DFT results

vdW-DF2 gives a Sn dopant on an Al site ($\mathrm{Sn_{Al}}$) (next to 2 Co and 6 Fe) in orthorhombic Al2 Co1 Fe1 in No. 51 (sublattice concentration 1/16) an electronic density of states near the Fermi level (within about 0.4 eV) of 0.737 states/eV per atom and a spin polarisation near the Fermi level of -18.51 %.
HSE06 hybrid DFT predicts that a (010)-oriented surface of orthorhombic Co3 Mn2 Si1 in No. 65 (6.0-Å-thick slab) has a calculated E$_{gap}$ of 0.00 eV.
DFT (PBEsol) predicts that Pb2SnS2Se in P-3m1 has a formation energy from the elements of -0.52 eV atom⁻¹.
DFT (PBEsol) predicts that a N dopant on an O site ($\mathrm{N_{O}}$) (5-fold site) in monoclinic O6 Sr2 Te1 Zn1 in No. 12 (sublattice concentration 1/24) has a cell spin magnetic moment of 1 μ_B and a maximum local spin moment of 0.604 μ_B.
DFT (PBEsol) predicts that neutral O in an interstitial position ($\mathrm{O_{i}}$) in triclinic I10 Ru1 Y6 in No. 2 (34-atom supercell) has a cell spin magnetic moment of 0.035 μ_B and a maximum local spin moment of 0.124 μ_B.
HSE06 hybrid DFT predicts that a (100)-oriented surface of orthorhombic Cd4 Pb1 Te5 in No. 44 (4.6-Å-thick slab) has a mean nearest-neighbour distance of 2.789 Å, a separation of the film's two opposite outermost atomic planes of 3.240 Å and a minimum interatomic distance of 2.756 Å.
r2SCAN meta-GGA predicts that the (110) surface of Rh2ZnB in Cmcm (11.2 Å film) has a surface formation energy of 2.16 J/m2.
DFT (PBEsol) gives orthorhombic Rh6 Sc1 Zr5 in No. 65 a lowest optical phonon frequency at Γ (imaginary shown as negative) of 58.01 cm-1.
HSE06 hybrid DFT gives the (010) surface of Ca2PbSnO6 in P21/c (11.6 Å film) an ionization energy of 7.19 eV.
DFT-LDA gives a (110)-oriented surface of tetragonal Ag1 Au2 Nb1 in No. 123 (4.1-Å-thick slab) a work function of 4.69 eV.
PET-MAD-S 1.6 (machine-learned potential) predicts that a (100)-oriented surface of tetragonal Ba1 In2 Pd1 Pt1 in No. 129 (7.1-Å-thick slab) (remark: doubtful: the cells may differ in a second way, such as a distortion that only some of them made, so their differences needn't come from the stated change) has a surface formation energy of 0.82 J/m2.
HSEsol gives a (101)-oriented surface of tetragonal Mo1 Ti4 in No. 87 (8.7-Å-thick slab) a work function of 3.72 eV.